First-principles data

According to PBEsol on HSE06 geometries, the point defect Pt_Ga in GaP (charge -2, spin 1/2, about Cs symmetry, nucleus: P with 4 Ga at 2.35 to 2.38 Å, 5.87 Å from the atom with the most spin, mean of 4 alike) (remark: the isotropic part lacks core polarization; in a test radical the isotropic part was over 25% off the all-electron value) has an isotropic ³¹P hyperfine coupling a of 53.4 MHz and an axial ³¹P hyperfine coupling b (A∥ = a + 2b) of 9.08 MHz.